Calculated properties

formula  functional  remark  spin polarisation of the electronic states near the Fermi level [%]
L21 Co2FeSi  LDA (VWN)  doubtful  -65.81